SnS co-doped with 10^19.42 cm⁻³ Na and 10^20.7 cm⁻³ Ge and grown at 200 °C with an anion share of 1 by HSE (33% exact exchange) defect energies in mass action -> log10 hole carrier concentration (cm-3) 19.42, log10 of the compensating charge concentration in cm⁻³ 14.25, log₁₀ of the solubility C<sub>sol</sub> in cm⁻³ 17.45, dopant supersaturation 0.250 eV